First-principles data

Task: estimate the PBEsol result for SbInNi₂O₆ (R3) (remark: not the ground state).
Answer: magnetization M 0.40 μB/atom

Task: estimate the PBEsol result for Pd₂CeSi₂ (I4/mmm) (-0.8% biaxial strain in the (001) plane).
Answer: magnetization M 0.04 μB/atom

Q: What does MS2 give for MnCoPb (F-43m)?
A: The magnetization M is 1.92 μB/atom.

Q: What does LDA give for Mn₃Fe₅ (Im-3m)?
A: The magnetization M is 1.66 μB/atom.